Q: What does Hartree-Fock give for Ba₂F₁₂HfZr (space group C222, orthorhombic) (remark: doubtful: it includes the strain energy of another functional's geometry)?
A: The energy of mixing ΔE_mix (reference states: BaZrF₆ and BaHfF₆, both in space group Cmme) is 0.072 meV/atom.